DFT results

A N–Ta defect pair (N$_{O}$–Ta$_{Sn}$) in rutile tin(IV) oxide in P4$_{2}$/mnm (charge 0, atom: Sn with 1 N at 2.06 Å and 5 O at 2.06 to 2.09 Å, 2.1 Å from the defect) was studied in PBEsol ΔSCF on r2SCAN geometries (remark: such values missed their lab check, which had only other elements), where its core-level Sn 3d binding-energy shift (relative to the perfect crystal) equals -0.26 eV.